Simulation summary

kesterite Cu2ZnSnSe4 (I-4), +2% biaxial strain in the (001) plane
functional: B3PW91
computed lowest direct band-gap energy E_dir: 0.920 eV
expt.: unstrained Cu2ZnSnSe4 (I-4): band gap 1.0 eV (direct)

orthorhombic Cl (Cmce, no. 64), pressurized to 4 GPa
functional: HSE06+D3
computed lowest direct band-gap energy E_dir: 4.237 eV